Calculations on P substituting for Se (site 2 of 4) in Hf2SnS2Se4 (P3m1) (1 in 16) with DSH (remark: doubtful) yield a total spin moment per cell of 0.000 Bohr magnetons and a largest local spin magnetic moment μ_spin of 0.000 Bohr magnetons.
With r2SCAN, we obtain for Hf3Ti3VN7 (R3m) a formation energy per atom of -1.77 eV per atom.
With r2SCAN, we obtain for AsCuOPd(100) surface (P4/nmm, no. 129) (t_film = 5.8 Å) an avg. NN distance rNN of 2.152 Å, a vertical distance between the film's topmost and bottommost nuclei of 4.468 Å and a shortest interatomic distance of 1.853 Å.
Calculations on a neutral F interstitial (F_i) in Bi2Sb2Se3Te3 (C2/m, no. 12) (30-site supercell, all Δμ = 0 relative to the elemental phases) with rVV10 (remark: doubtful) yield a defect formation energy of -1.99 eV.
Calculations on Be2GeIn4N8Si (Amm2, no. 38) with HSE06 yield a directional harmonic mean hole mass ⟨1/mh*⟩⁻¹ of 0.437 m₀ and a formation energy referenced to the I-42m phases of BeIn2SiN4 and BeIn2GeN4 of 2.869 meV per atom.
With HSE06, we obtain for a neutral Co-on-Al antisite defect (Co_Al) (12-fold site) in Al5CoHf (P4/mmm, no. 123) (28-site supercell, all Δμ = 0 relative to the elemental phases) (remark: doubtful: it includes the strain energy of another functional's geometry) a defect formation energy of 0.14 eV.
With N12, we obtain for the (11-20) surface of BaPdNiZn (R3m) (6.5 Å film) a DOS near EF (about ±0.2 eV) of 0.635 states/eV per atom.
Calculations on the neutral Pt vacancy (Vac_Pt) (site 1 of 4) in AuPt9V2 (P4/mmm, no. 123) (calculated in a cell of 24 atoms) with PBEsol yield a DOS near EF (about ±0.4 eV) of 1.012 states/eV per atom, a spin polarization ratio near the Fermi energy of 12.52 % and a largest local spin magnetic moment μ_spin of 0.281 Bohr magnetons.